First-principles data

- SbRuO3 [R3c]: PBEsol near-Fermi-level density of states (DOS, window half-width ≈ 0.2 eV) 0.461 states/eV per atom
- AlB₃N₄ [Imm2], at 0.5 GPa: GFN1-xTB (tight binding) electron effective mass 1.13 m_0